At the PET-OMAD-S (machine-learned potential) level, the (10-10) surface of WN (space group P63mc) (7.5 Å film) shows a surface formation energy of 1.55 J m⁻².
According to DFT (LDA), the (100) surface of HfO2 (space group P42/nmc) (3.6 Å film) (remark: doubtful: it includes the strain energy of another functional's geometry) has a surface formation energy of 1.29 J m⁻².
According to PBE+D3(BJ), the (10-10) surface of LiCl (space group P63mc) (13.6 Å film) has a surface formation energy of 0.38 J m⁻².
According to r²SCAN+rVV10, the (11-20) surface plane of rhombohedral InGaZnO₄ (indium gallium zinc oxide) (space group R3m) (8.4 Å thick layer) has a surface formation energy of 1.44 J m⁻².
At the DFT-PBEsol level, the (100) surface of Al2GaPAs2 (space group Imm2) (9.9 Å film) shows a surface formation energy of 0.83 J m⁻².
At the MACE-MPA-0 (machine-learned potential) level, the (010) surface of W2MoSi6 (space group Fmmm) (7.9 Å film) shows a surface formation energy of 2.30 J m⁻².
At the vdW-DF-C09 level, the (11-20) surface of ferroelectric LiTaO3 (space group R3c) (7.7 Å film) (remark: doubtful: it includes the strain energy of another functional's geometry) shows a surface formation energy of 1.70 J m⁻².
According to DFT-PBEsol, the (10-10) surface plane of rhombohedral TiNbC₂ (titanium niobium carbide) (space group R-3m) (3.6 Å thick layer) has a surface formation energy of 3.13 J m⁻².
At the rev-vdW-DF2 level, the (101) surface of CuO (space group P42/mmc) (5.0 Å film) (remark: doubtful: it includes the strain energy of another functional's geometry) shows a surface formation energy of 0.74 J m⁻².
According to r²SCAN+SOC, the (010) surface of HfTiGe2 (space group P21/m) (11.4 Å film) (remark: doubtful: it includes the strain energy of another functional's geometry) has a surface formation energy of 1.58 J m⁻².
According to DFT-PBEsol, the (001) surface plane of rock-salt CdO (7.1 Å thick layer) has a surface formation energy of 0.68 J m⁻². In the lab, CdO (Fm-3m) shows a mean surface energy of 0.5 J/m² (rough surface enthalpy from heat of dissolution of powder, heat of solution calorimetry).
According to r²SCAN+D4, the (11-20) surface of CdHgSTe (space group P3m1) (8.9 Å film) (remark: doubtful: it includes the strain energy of another functional's geometry) has a surface formation energy of 0.21 J m⁻².
At the DFT-PBEsol level, the (110) surface plane of tetragonal Al₂CoCu intermetallic (space group P4/mmm) (8.0 Å thick layer) shows a surface formation energy of 1.79 J m⁻².
According to DFT-r2SCAN, the (100) surface of ZrTiO4 (space group Pmn21) (5.8 Å film) has a surface formation energy of 0.40 J m⁻².
At the MACE-MPA-0 (machine-learned potential) level, the (110) surface plane of thortveitite-type In₂Ge₂O₇ (space group C2/m) (15.7 Å thick layer) shows a surface formation energy of 0.75 J m⁻².
At the DFT (LDA) level, the (11-20) surface plane of trigonal In₂CS (space group P3m1) (3.8 Å thick layer) (remark: doubtful: it includes the strain energy of another functional's geometry) shows a surface formation energy of 0.80 J m⁻².
At the PET-OMat-S (machine-learned potential) level, the (11-20) surface plane of rhombohedral ordered ZnS₀.₅Se₀.₅ (space group R3m) (5.8 Å thick layer) shows a surface formation energy of 0.37 J m⁻².
According to DFT-PBEsol, the (110) surface plane of face-centered cubic Cu (3.9 Å thick layer) (remark: doubtful: it includes the strain energy of another functional's geometry) has a surface formation energy of 1.87 J m⁻². Experiment gives Cu (Fm-3m) a mean surface energy of 1.72 J/m² (polycrystal).
At the revPBE level, the (11-20) surface plane of trigonal CuGaOS (space group P3m1) (6.9 Å thick layer) (remark: doubtful: it includes the strain energy of another functional's geometry) shows a surface formation energy of -0.22 J m⁻².
At the PET-OMat-S (machine-learned potential) level, the (111) surface plane of antifluorite Mg₂Sn (15.6 Å thick layer) shows a surface formation energy of 0.43 J m⁻².
At the DFT-PBEsol level, the (10-10) surface plane of hexagonal Hf₃Sb₂S₃ (space group P-62m) (18.7 Å thick layer) shows a surface formation energy of 1.29 J m⁻².
At the Stillinger-Weber (force field) level, the (110) surface of zinc-blende CdTe (space group F-43m) (7.0 Å film) shows a surface formation energy of 0.55 J m⁻².
According to SevenNet-0 (machine-learned potential), the (100) surface plane of monoclinic In₂Al₂S₅O (space group C2) (9.1 Å thick layer) has a surface formation energy of 0.32 J m⁻².
According to DFT-r2SCAN, the (11-20) surface plane of trigonal Pb₃SSeTe (space group P3m1) (4.4 Å thick layer) (remark: doubtful: it includes the strain energy of another functional's geometry) has a surface formation energy of 0.23 J m⁻².
According to SevenNet-l3i5 (machine-learned potential), the (100) surface plane of tetragonal La₂BiO₂ (lanthanum bismuth oxide) (space group I4/mmm) (6.1 Å thick layer) has a surface formation energy of 0.70 J m⁻².
According to PBE+D3(BJ), the (110) surface plane of cubic CuTe (copper telluride) (space group Fm-3m) (5.7 Å thick layer) has a surface formation energy of 0.96 J m⁻².
At the DFT-PBE level, the (11-20) surface plane of rhombohedral MnVN₂ (manganese vanadium nitride) (space group R-3m) (7.2 Å thick layer) shows a surface formation energy of 1.46 J m⁻².
According to DFT-PBE, the (010) surface plane of monoclinic Fe₂Ni₃Al₅ intermetallic (space group C2/m) (4.0 Å thick layer) (remark: doubtful: it includes the strain energy of another functional's geometry) has a surface formation energy of 2.06 J m⁻².
According to PET-OMat-S (machine-learned potential), the (010) surface plane of monoclinic ordered Zr₀.₂₅Ti₀.₇₅N (space group C2/m) (7.6 Å thick layer) has a surface formation energy of 2.50 J m⁻².
At the DFT-PBEsol level, the (100) surface plane of monoclinic Pd₅Cu₂ intermetallic (space group C2/m) (5.5 Å thick layer) (remark: doubtful: it includes the strain energy of another functional's geometry) shows a surface formation energy of 1.89 J m⁻².
At the PET-OMAD-S (machine-learned potential) level, the (100) surface plane of orthorhombic ordered Ta₀.₅Nb₀.₅As₀.₅P₀.₅ (space group Imm2) (5.0 Å thick layer) shows a surface formation energy of 2.59 J m⁻².
According to PET-OMat-S (machine-learned potential), the (100) surface plane of orthorhombic Ga₂AlAs₃ (gallium aluminum arsenide) (space group Imm2) (10.1 Å thick layer) has a surface formation energy of 0.61 J m⁻².